B on the Si site neighboring P on the Si site in β-Si3N4 was studied in r2SCAN, where its lowest energy found at a separation of 3.89 Å relative to the nearest-neighbor pair (charge state 0) equals 0.21 eV.